According to rev-vdW-DF2, the elementary step RuF5* + AlH2* → RuF4* + AlH2F* on Al/Ru-terminated RuAl(110) (remark: the saddle has no imaginary mode on a rigid slab) has a Ru–F distance in the transition state, breaking bond of 2.21 Å, a F···Al distance in the TS geometry (bond making) of 2.53 Å and a q$_{Bader}$(ads) at the TS of -1.48 e.
At the rev-vdW-DF2 level, the elementary step RuOF$_{4}$* → RuOF$_{3}$* + F* on Si-covered Ru(0001) with 11.8 preadsorbed Si atoms per nm² (1.02 nm² cell) (remark: the layer has a lower arrangement that the search missed; the surface itself rearranges; further bonds break past the saddle) shows a Ru–F distance in the transition state, breaking bond of 2.36 Å, a ν$_{imag}$ of the transition state (magnitude, slab frozen) of 251 cm^-1, a q$_{Bader}$(ads) at the TS of -3.56 e and a ZPE difference between transition state and initial state of -0.03 eV.